{"formula": "MgN2Zr(110)", "sg": "I4_1/amd, #141", "case": "14.1 Å film", "xc": "DFT-PBEsol", "electron affinity [eV]": 3.16}
{"formula": "In3Ga5Se6S2", "sg": "P3m1", "case": "neutral S-on-In antisite (site 1 of 3), 48-atom cell, from the pure elements", "xc": "HSE06+D3(BJ)", "remark": "doubtful: it includes the strain energy of another functional's geometry", "formation energy [eV]": 2.66}
{"formula": "CsNaPH", "sg": "P3m1", "xc": "MACE-MPA-0 (machine-learned potential)", "volume [Å³ per atom]": 27.6}
{"formula": "Co6Si6Ti", "sg": "P-31m, #162", "case": "Ga-for-Si substitution (Ga_Si) (site 1 of 3), 1 in 18", "xc": "DFT-PBEsol", "lattice constant a [Å]": 4.811, "lattice constant c [Å]": 7.432, "mean distance from the doped site to its 6 nearest neighbours [Å]": 2.372, "change in volume per atom [%]": 0.598}
{"formula": "Mg7Au", "sg": "Fm-3m", "case": "neutral Au-on-Mg antisite (next to 2 Au and 10 Mg), 64-atom cell, Au-rich", "xc": "DFT-PBEsol", "formation energy [eV]": -1.24}
{"formula": "Co2P2Y", "sg": "P-3m1, #164", "xc": "HISS", "density of states within about 0.4 eV of the Fermi level [states/eV per atom]": 0.417}
{"formula": "Li2Se2Sr(11-20)", "sg": "P-3m1, #164", "case": "6.4 Å film", "xc": "DFT-r2SCAN", "ionization potential [eV]": 4.85}
{"formula": "S2Sb", "sg": "C2/m, #12", "xc": "HSE06+D3", "theoretical band gap [eV]": 1.48}